r²SCAN+U gives orthorhombic MnSbO4 (space group Cmmm) a root-mean-square displacement of Mn along one axis at 298 K of 0.064 angstrom, a root-mean-square displacement of Sb along one axis at 298 K of 0.056 angstrom and a root-mean-square displacement of O along one axis at 298 K of 0.076 angstrom.
DFT (r2SCAN) gives cubic GaSi23 (space group Pm-3n) (300 K) a median mean free path of heat carriers of 43 nm, a median velocity of the phonons responsible for heat conduction of 4.0 km s⁻¹ and a median lifetime of heat-carrying phonons of 9.5 ps.